At the TPSS level, trigonal CsKPbF6 [P3m1, trigonal] (remark: doubtful: it includes the strain energy of another functional's geometry) shows an energy of mixing ΔE_mix (reference states: Cs2PbF6 and K2PbF6, both in space group P-3m1) of 9.376 meV per atom.